With transition-state theory on r2SCAN+rVV10, we obtain for the reaction MoO2(acac)* + H2 → MoHO2* + Hacac on amorphous Ta$_{2}$O$_{5}$ surface with an OH density of 4.7 nm⁻² and chemisorbed O-MoO$_{2}$(acac)* formed when MoO$_{2}$(acac)2 reacts at O-H* and releases Hacac (1.27 nm² periodic slab, gas held at 10 Pa) (remark: not checked against measurements; one patch of a glass that a learned potential made; the precursor's own reaction is doubtful; the reference surface relaxed to a lower form; the slab has a lower form) an activation energy for reaction out of the adsorbed state from the Arrhenius equation at 250 °C of 1.37 eV, a log10 of the frequency factor for reaction of the adsorbed molecule in s⁻¹ at 250 °C of 11.2, a log k (base 10, k in s⁻¹) for the surface reaction from the adsorbed state at 250 °C of -2.0, a log10 of the backward rate constant (s⁻¹) at 250 °C of 3.3, an activation energy from the local Arrhenius slope for gaseous product desorption at 250 °C of 1.55 eV and a log₁₀ of the Arrhenius prefactor for desorption of the gaseous reaction product, in s⁻¹, at 250 °C of 19.2. With transition-state theory on optB88-vdW//r2SCAN+rVV10, we obtain for the reaction Ru(EtCp)2 → C14H17Ru* + H* (by C-H scission; Ru(EtCp)2 = bis(ethylcyclopentadienyl)ruthenium) at a full inhibitor layer of p-toluidine (bound by toluidine → C7H8N* + ½ H2; 1.9 per nm²) on bare Ru(0001) (1.57 nm² cell, gas at 10 Pa) (remark: not checked against measurements; with estimated vibrations) an activation energy for reaction out of the adsorbed state from the Arrhenius equation at 250 °C of 1.59 eV, a log k (base 10, k in s⁻¹) for the surface reaction from the adsorbed state at 250 °C of -2.5, a log10 of the backward rate constant (s⁻¹) at 250 °C of 8.5 and a log10 of the reaction probability at 250 °C of -12.0. With transition-state theory on rev-vdW-DF2//r2SCAN+rVV10, we obtain for the reaction O-[C3H9Si]* + MoCl5 → O-MoCl4* + [C3H9Si]Cl at a full inhibitor layer of (dimethylamino)trimethylsilane (bound by SiMe3(NMe2) + H* → SiC3H9* + C2H7N; 2.8 per nm²) on hydroxylated wurtzite ZnO(0001), with 5.6 bridging OH per nm² (1.44 nm² cell, gas at 10 Pa) (remark: not checked against measurements; a surface atom is drawn up, over an unknown barrier; from a constrained structure, not a true saddle; may be too low, as electrons probably enter the slab's coarsely sampled conduction band; other bonds change too; the polar slab has an unscreened field; the top may be a constrained point on the way into the layer; with estimated vibrations) an activation energy for reaction out of the adsorbed state from the Arrhenius equation at 400 °C of 1.73 eV, a log k (base 10, k in s⁻¹) for the surface reaction from the adsorbed state at 400 °C of -1.6, a log10 of the backward rate constant (s⁻¹) at 400 °C of -11.0 and a log10 of the reaction probability at 400 °C of -15.9. With transition-state theory on HSE06-D3(BJ)//r2SCAN+rVV10, we obtain for the reaction O-H* + HfCl4 → O-HfCl3* + HCl at a full inhibitor layer of benzoic acid (bound by PhCOOH + OH* → C7H5O2* + H2O; 5.0 per nm²), less one molecule per cell, on amorphous HfO2 with 6.7 OH per nm² (1.19 nm² cell, gas at 10 Pa) (remark: not checked against measurements; a higher saddle may lie on the way; a surface atom is drawn up, over an unknown barrier; an unconfirmed saddle; one patch of a glass that a learned potential made; the inhibitors move aside, over an unknown barrier; with estimated vibrations) an activation energy for reaction out of the adsorbed state from the Arrhenius equation at 250 °C of 0.77 eV, a log k (base 10, k in s⁻¹) for the surface reaction from the adsorbed state at 250 °C of 4.7 and a log10 of the reaction probability at 250 °C of -6.5. Calculations on the reaction Mo(CO)3(cht·H)* + H2 → MoH(CO)3(cht·H)* + H* (with that H on an atom that held the fragment) on a-TiO2 (4.1 OH nm⁻²) bearing O-Mo(CO)3(cht·H)* from O-H* + Mo(cht)(CO)3 → O-Mo(CO)3(cht·H)* (surface cell area 1.46 nm², p = 10 Pa) with transition-state theory on optB88-vdW//r2SCAN+rVV10 (remark: not checked against measurements; a higher saddle may lie on the way; one patch of a glass that a learned potential made; with estimated vibrations) yield an activation energy for reaction out of the adsorbed state from the Arrhenius equation at 250 °C of 1.00 eV, a log k (base 10, k in s⁻¹) for the surface reaction from the adsorbed state at 250 °C of 7.5, a log10 of the backward rate constant (s⁻¹) at 250 °C of 7.5 and a log10(r$_{fwd}$ / s⁻¹) per site at 250 °C, reverse reaction neglected of -1.2. With transition-state theory on HSE06-D3(BJ)//r2SCAN+rVV10, we obtain for the reaction [C8H17O3P]H* + MoO2Cl2 → [C8H17O3P]MoO2Cl* + HCl at a full inhibitor layer of octylphosphonic acid (bound by OctPO3H2 + OH* → PC8H18O3* + H2O; 4.1 per nm²) on amorphous SiO$_{2}$ film surface with an areal OH density of 4.1/nm² (1.45 nm² periodic slab, gas held at 10 Pa) (remark: not checked against measurements; an unconfirmed saddle; one patch of a glass that a learned potential made; the slab has a lower form; with estimated vibrations) an activation energy for reaction out of the adsorbed state from the Arrhenius equation at 400 °C of 0.81 eV, a log k (base 10, k in s⁻¹) for the surface reaction from the adsorbed state at 400 °C of 5.5 and a log10 of the reaction probability at 400 °C of -7.8. With transition-state theory on r2SCAN+rVV10, we obtain for the reaction [C7H8N]* + MoCl5 → Cl* + [C7H8N]MoCl4* at a full inhibitor layer of p-toluidine (bound by toluidine → C7H8N* + ½ H2; 5.6 per nm²), less one molecule per cell, on pristine (100) surface of TiN (1.78 nm² periodic slab, gas held at 10 Pa) (remark: not checked against measurements; each molecule is taken to wait as the bound ion; from a constrained structure, not a true saddle; the adsorbed precursor is ionized, so this holds only at about one per cell; the top may be a constrained point on the way into the layer; the top of the way in, as none of the reaction's own was located; with estimated vibrations) an activation energy for reaction out of the adsorbed state from the Arrhenius equation at 400 °C of 1.93 eV, a log10 of the frequency factor for reaction of the adsorbed molecule in s⁻¹ at 400 °C of 11.2, a log k (base 10, k in s⁻¹) for the surface reaction from the adsorbed state at 400 °C of -3.3 and a log10(r$_{fwd}$ / s⁻¹) per site at 400 °C, reverse reaction neglected of -6.1. Calculations on the reaction Mo(cht)(CO)3 → Mo(cht)(CO)2* + CO* (Mo(cht)(CO)3 = tricarbonyl(cycloheptatriene)molybdenum) at a full inhibitor layer of aniline (bound by aniline → C6H6N* + ½ H2; 2.6 per nm²) on bare Mo(110) (1.54 nm² cell, gas at 10 Pa) with transition-state theory on r2SCAN+rVV10 (remark: not checked against measurements; from a constrained structure, not a true saddle; the top is only an upper limit; the top may be a constrained point on the way into the layer; with estimated vibrations) yield an activation energy for reaction out of the adsorbed state from the Arrhenius equation at 250 °C of 2.42 eV, a log k (base 10, k in s⁻¹) for the surface reaction from the adsorbed state at 250 °C of -13.6, a log10 of the backward rate constant (s⁻¹) at 250 °C of -9.2 and a log10 of the reaction probability at 250 °C of -25.5. With transition-state theory on r2SCAN+rVV10, we obtain for the reaction [C6H6N]* + MoO2Cl2 → Cl* + [C6H6N]MoO2Cl at a full inhibitor layer of aniline (bound by aniline + OH* → C6H6N* + H2O; 3.6 per nm²), less one molecule per cell, on OH-terminated wz-CoO(0001), 5.7 bridge-bonded OH per nm², a model for cobalt's native oxide (1.40 nm² periodic slab, gas held at 10 Pa) (remark: not checked against measurements; an unconfirmed saddle; with estimated vibrations) an activation energy for reaction out of the adsorbed state from the Arrhenius equation at 400 °C of 0.53 eV, a log10 of the frequency factor for reaction of the adsorbed molecule in s⁻¹ at 400 °C of 13.2, a log k (base 10, k in s⁻¹) for the surface reaction from the adsorbed state at 400 °C of 9.3, a log10 of the backward rate constant (s⁻¹) at 400 °C of 9.8 and a log10 of the reaction probability at 400 °C of 0.0. Calculations on the reaction Hf(NMe2)4 → C8H23HfN4* + H* (by C-H scission; Hf(NMe2)4 = tetrakis(dimethylamido)hafnium) at a full inhibitor layer of (3-aminopropyl)triethoxysilane (bound by APTES → SiC7H18NO2* + C2H5O*; 1.3 per nm²), less one molecule per cell, on clean tungsten (110) surface (1.48 nm² periodic slab, gas held at 10 Pa) with transition-state theory on optB88-vdW//r2SCAN+rVV10 (remark: not checked against measurements; an unconfirmed saddle; with estimated vibrations) yield an activation energy for reaction out of the adsorbed state from the Arrhenius equation at 250 °C of 0.65 eV, a log k (base 10, k in s⁻¹) for the surface reaction from the adsorbed state at 250 °C of 6.8, a log10 of the backward rate constant (s⁻¹) at 250 °C of 1.9 and a log10 of the reaction probability at 250 °C of 0.0. Calculations on the reaction C6H6N* + H2O → aniline + OH* at a full inhibitor layer of aniline (bound by aniline + OH* → C6H6N* + H2O; 3.8 per nm²) on disordered RuO$_{2}$ layer on Ru(0001), with 3.8 OH per nm² (a model of ruthenium's native oxide) (1.57 nm² periodic slab, gas held at 10 Pa) with transition-state theory on rev-vdW-DF2//r2SCAN+rVV10 (remark: r2SCAN+rVV10 missed its lab check on layers' densities and losses; a higher saddle may lie on the way; its electronic state is in doubt; one patch of a glass that a learned potential made) yield an activation energy for reaction out of the adsorbed state from the Arrhenius equation at 250 °C of 1.15 eV, a log k (base 10, k in s⁻¹) for the surface reaction from the adsorbed state at 250 °C of 1.5 and a log10 of the reaction probability at 250 °C of -7.2. With transition-state theory on r2SCAN+rVV10, we obtain for the reaction Mo(cht)(CO)3 → Mo(cht)(CO)2* + CO* (Mo(cht)(CO)3 = tricarbonyl(cycloheptatriene)molybdenum) on clean cobalt (0001) surface (0.84 nm² periodic slab, gas held at 10 Pa) (remark: this method missed its lab check on sticking probabilities) an activation energy for reaction out of the adsorbed state from the Arrhenius equation at 250 °C of 0.17 eV, a log10 of the frequency factor for reaction of the adsorbed molecule in s⁻¹ at 250 °C of 13.1, a log k (base 10, k in s⁻¹) for the surface reaction from the adsorbed state at 250 °C of 11.4, a log10 of the backward rate constant (s⁻¹) at 250 °C of 4.4 and a log10 of the reaction probability at 250 °C of 0.0.